Compound, System, Method, Remark, Specific resistance [fΩ m²], Average reflection probability R [%], G/A (Landauer) [×10¹⁵ S/m²]
"Al3Sc(111)/Si/Al3Sc(111) contact (L1_2 leads, 8.1 Si atoms/nm²)", "listed from the bottom up, close-packed rows parallel, the two leads twinned", LAK + Landauer transport, the same calculation in r2SCAN missed its lab check on sharp joins of pure metals; an idealized interface, 0.989, 34.8, 0.3520
Σ51 (117)[1-10] symmetric tilt grain boundary in rock-salt HfN, -, PBEsol + Landauer transport, the same calculation in r2SCAN missed its lab check on pure metals' clean boundaries, 2.60, 73.9, 0.2845